a free-standing (101) film of 8 cation layers cut from polar orthorhombic (Pca21) Hf0.5Zr0.5O2 (polar axis c, Hf and Zr in alternate planes, with 3 H2O taken up on each face and 1 × (H⁺ taken off on the positive face and H⁺ added on the negative face) per 37 Å² cell) was studied in one-shot HSE06 on r2SCAN+rVV10 orbitals and geometries (remark: not checked against measurements; some molecules are loosely bound and turn easily; sensitive to the arrangement of H; the k-mesh can miss a band edge), where its ionisation potential at the positive polar surface equals 6.30 eV, its ionisation energy I of the surface with negative bound charge equals 6.71 eV, its P+ surface electron affinity equals 0.87 eV, its electron affinity of the negative polar surface equals 1.29 eV and its calculated bandgap (counting any surface states) equals 5.4 eV. a freestanding (111)-oriented HfO2 thin film 5 cation layers thick, cut from the ferroelectric orthorhombic Pca2_1 phase (P ∥ c, 2 H2O(ads) per face and 1 H⁺ transferred (+ face → − face) per 45 Å² cell) was studied in one-shot HSE06 on r2SCAN+rVV10 orbitals and geometries (remark: this method missed its lab check; sensitive to the arrangement of H; the k-mesh can miss a band edge), where its ionization energy from the bulk VBM at the positive polar surface equals 6.93 eV and its ionisation potential from the bulk valence band maximum at the negatively polarised face equals 7.26 eV. Within one-shot HSE06 on r2SCAN+rVV10 orbitals and geometries, a free-standing (011) film of 8 cation layers cut from polar orthorhombic (Pca21) ZrO2 (polar axis c, with 3 × (O replaced by 2 F) on each face per 38 Å² cell) (remark: this method missed its lab check; the k-mesh can miss a band edge) is found to have an ionization energy from the bulk VBM at the positive polar surface of 8.92 eV and an ionisation potential from the bulk valence band maximum at the negatively polarised face of 10.65 eV.